DFT results

| Crystal | Space group | Method | Result |
|---|---|---|---|
| ScPS4 | P-1 | r2SCAN+SOC | spin splitting of the valence band 0.00 meV; valence-band spin-splitting coefficient α 0.00 eV Å; conduction-band spin splitting 0.00 meV; spin-splitting coefficient α_CB 0.00 eV Å |
| h-BN | P63/mmc | r2SCAN+SOC | spin splitting of the valence band 0.00 meV; valence-band spin-splitting coefficient α 0.00 eV Å; conduction-band spin splitting 0.00 meV; spin-splitting coefficient α_CB 0.00 eV Å |
| Rb8ZrMo6O24 | C2/m | r2SCAN+SOC | spin splitting of the valence band 0.00 meV; valence-band spin-splitting coefficient α 0.00 eV Å; conduction-band spin splitting 0.00 meV; spin-splitting coefficient α_CB 0.00 eV Å |
| orthorhombic Cs₂Cu₂ZrS₄ | C222 | r2SCAN+SOC | spin splitting of the valence band 26 meV; conduction-band spin splitting 0.00 meV; spin-splitting coefficient α_CB 0.05 eV Å |
| C3H5NO3 | P21/c | r2SCAN+SOC | spin splitting of the valence band 0.00 meV; valence-band spin-splitting coefficient α 0.00 eV Å; conduction-band spin splitting 0.00 meV; spin-splitting coefficient α_CB 0.00 eV Å |
| monoclinic PbHgBr₄ | C2/m | r2SCAN+SOC | spin splitting of the valence band 0.00 meV; valence-band spin-splitting coefficient α 0.00 eV Å; conduction-band spin splitting 0.00 meV; spin-splitting coefficient α_CB 0.00 eV Å |
| RbMgBO3 | P213 | r2SCAN+SOC | spin splitting of the valence band 5 meV; conduction-band spin splitting 0.00 meV |
| tetragonal BaAl₂Se₄ | I4/m | r2SCAN+SOC | spin splitting of the valence band 0.00 meV; valence-band spin-splitting coefficient α 0.00 eV Å; conduction-band spin splitting 0.00 meV; spin-splitting coefficient α_CB 0.00 eV Å |
| monoclinic C₁₅H₁₅BF₄N₂ | P2₁ | r2SCAN+SOC | spin splitting of the valence band 0.00 meV; conduction-band spin splitting 0.00 meV |
| monoclinic GeSbSe | C2/m | r2SCAN+SOC | spin splitting of the valence band 0.00 meV; valence-band spin-splitting coefficient α 0.00 eV Å; conduction-band spin splitting 0.00 meV; spin-splitting coefficient α_CB 0.00 eV Å |
| Na2SeS | P-6m2 | r2SCAN+SOC | spin splitting of the valence band 0.00 meV; conduction-band spin splitting 0.00 meV |
| monoclinic C₁₇H₁₁ClO₂ | P2₁ | r2SCAN+SOC | spin splitting of the valence band 1 meV; conduction-band spin splitting 0.00 meV |
| monoclinic C₁₂H₁₀N₂O₅Pb | Cc | r2SCAN+SOC | spin splitting of the valence band 3 meV; conduction-band spin splitting 2 meV |
| tetragonal KTl₂LuF₆ | I4/m | r2SCAN+SOC | spin splitting of the valence band 0.00 meV; valence-band spin-splitting coefficient α 0.00 eV Å; conduction-band spin splitting 0.00 meV; spin-splitting coefficient α_CB 0.00 eV Å |
| orthorhombic Ba₂LaAlTe₅ | Cmc2₁ | r2SCAN+SOC | spin splitting of the valence band 0.00 meV; valence-band spin-splitting coefficient α 0.15 eV Å; conduction-band spin splitting 0.00 meV; spin-splitting coefficient α_CB 0.29 eV Å |
| orthorhombic Cs₃Cu₂Cl₅ | Pnma | r2SCAN+SOC | spin splitting of the valence band 0.00 meV; valence-band spin-splitting coefficient α 0.00 eV Å; conduction-band spin splitting 0.00 meV; spin-splitting coefficient α_CB 0.00 eV Å |
| cubic Rb2TiF6 | Fm-3m | r2SCAN+SOC | spin splitting of the valence band 0.00 meV; valence-band spin-splitting coefficient α 0.00 eV Å; conduction-band spin splitting 0.00 meV; spin-splitting coefficient α_CB 0.00 eV Å |
| C15H12N4O | P-1 | r2SCAN+SOC | spin splitting of the valence band 0.00 meV; valence-band spin-splitting coefficient α 0.00 eV Å; conduction-band spin splitting 0.00 meV; spin-splitting coefficient α_CB 0.00 eV Å |
| trigonal AlSnTaO₆ | P-31c | r2SCAN+SOC | spin splitting of the valence band 0.00 meV; valence-band spin-splitting coefficient α 0.00 eV Å; conduction-band spin splitting 0.00 meV; spin-splitting coefficient α_CB 0.00 eV Å |
| monoclinic BaPbI₄ | C2/m | r2SCAN+SOC | spin splitting of the valence band 0.00 meV; valence-band spin-splitting coefficient α 0.00 eV Å; conduction-band spin splitting 0.00 meV; spin-splitting coefficient α_CB 0.00 eV Å |
| hexagonal Tl₃BO₃ (thallium(I) orthoborate) | P6₃/m | r2SCAN+SOC | spin splitting of the valence band 0.00 meV; valence-band spin-splitting coefficient α 0.00 eV Å; conduction-band spin splitting 0.00 meV; spin-splitting coefficient α_CB 0.00 eV Å |
| trigonal Sr₃ZnSb₂O₉ | P-3m1 | r2SCAN+SOC | spin splitting of the valence band 0.00 meV; valence-band spin-splitting coefficient α 0.00 eV Å; conduction-band spin splitting 0.00 meV; spin-splitting coefficient α_CB 0.00 eV Å |
| orthorhombic KNaSrCl₄ | Imma | r2SCAN+SOC | spin splitting of the valence band 0.00 meV; valence-band spin-splitting coefficient α 0.00 eV Å; conduction-band spin splitting 0.00 meV; spin-splitting coefficient α_CB 0.00 eV Å |
| tetragonal tungsten trioxide | P4/ncc | r2SCAN+SOC | spin splitting of the valence band 0.00 meV; valence-band spin-splitting coefficient α 0.00 eV Å; conduction-band spin splitting 0.00 meV; spin-splitting coefficient α_CB 0.00 eV Å |